DFT results

Calculations on BaPd2InGe (P4/nmm) with r²SCAN yield a unscreened plasma energy of free electrons of 4.40 eV, a least unscreened plasma energy over polarisations of 3.50 eV, a lowest plasmon of 11.68 eV, a plasmonic quality −ε1/ε2 at 633 nm of 0.58, a sunlight absorbed by an opaque piece of 36 % and a daylight through a 10 nm film of 42 %.